monoclinic Sn4HfZr3S12 [Pm] / r2SCAN meta-GGA / E_form: -1.30 eV atom⁻¹
La3Au3As2PH3 [R3] / vdW-DF2 / compression modulus: 56 GPa
hexagonal ScSe (scandium monoselenide) [P63/mmc], I_Se defect (site 1 of 2), 1 in 16 / DFT (PBEsol) / substitution energy: 2.48 eV
Ag2Cu7 [R-3], (11-20) surface, 6.8 Å film / r2SCAN meta-GGA (remark: doubtful: the k-mesh, or the interpolation on it, may be too coarse) / vacuum work function: 4.45 eV
zircon scandium orthovanadate, (110) surface plane, 4.8 Å film / HISS / E_vac − E_VBM: 9.54 eV
In7GaP7Sb [Cm] / PBE0-1/3 / computed max. energy gap near E_F: 1.661 eV / computed E_LUMO − E_HOMO: 1.661 eV
orthorhombic HfNbTi2O8 [Pmm2], P_O defect (site 8 of 8), 1 in 16 / SevenNet-l3i5 (machine-learned potential) / substitution energy: 5.65 eV
monoclinic W2S3Te [C2/m] / r2SCAN+D3(BJ) / lattice parameter along the a axis: 26.42 Å / lattice constant b: 3.256 Å / lattice parameter c: 5.600 Å / density ρ: 8.274 g/cm^3 / average nearest-neighbour interatomic distance: 2.452 Å / angle between the a and c axes of the conventional cell: 99.72 °
c-trizirconium tetranitride [I-43d] / HSE06 hybrid DFT / computed max. energy gap near E_F: 1.600 eV / computed E_LUMO − E_HOMO: 1.600 eV; vs experiment: band gap 1.6 eV (cubic (c-Zr3N4))
C3N [Cmmm], neutral C-on-N antisite, 32-atom cell / rev-vdW-DF2 (remark: doubtful: the moment doesn't fit the electron count, so bands are partly filled on this k-mesh) / total magnetic moment per cell: 0.510 μB / largest on-site spin moment: 0.174 μB
ScAu3 [Pmmn], (001) surface, 5.0 Å film / r2SCAN meta-GGA / average nearest-neighbour interatomic distance: 2.789 Å / slab thickness between the outermost nuclei: 3.138 Å / closest atom–atom distance: 2.759 Å
tetragonal WFeIr6 [P4/mmm], neutral v_Ir defect (site 1 of 2), 32-atom cell / DFT (PBEsol) / density of states within about 0.4 eV of the Fermi energy: 0.770 states/eV per atom / total magnetic moment per cell: 0.000 μB / largest on-site spin moment: 2.961 μB
tetragonal K5PdO2I [P4/mmm], neutral v_I defect, 36-atom cell / r2SCAN meta-GGA / average outward relaxation of the first-neighbor shell around the defect: 0.009 Å / greatest distance moved by any host atom: 0.016 Å
RhCoAl2 [Fm-3m] / r2SCAN meta-GGA / lattice parameter along the a axis: 5.818 Å
cubic TiRhCuSn [F-43m], (110) surface plane, 8.8 Å film / r2SCAN+SOC / vacuum work function: 4.43 eV
orthorhombic Ni3Ag3Sn2 [Pmm2], neutral Ni_Sn defect (site 2 of 2), 32-atom cell / HISS / density of states within about 0.4 eV of the Fermi energy: 0.369 states/eV per atom